DFT results

orthorhombic CaSn<sub>2</sub>O<sub>4</sub> [No. 74] by DFT-r2SCAN → α<sub>e</sub> 1.80, e⁻ polaron binding energy 98 meV, electron effective mass including polaronic renormalisation 0.81 m₀, Fröhlich electron-phonon coupling parameter for holes 2.11, h⁺ polaron binding energy 119 meV, polaronic hole mass 1.3 m₀